Within PBEsol, Fe3CoPd2 [P2/m] is found to have a mean nearest-neighbour (NN) distance of palladium for a coordination number of 13 of 2.684 Å.